Simulation summary

BeSiN2 in P-42c, #112 | DFT (r2SCAN) | net magnetic moment μ 0.00 μB/atom
InGa3Al3 in I4mm, #107 | DFT (r2SCAN) | net magnetic moment μ 0.00 μB/atom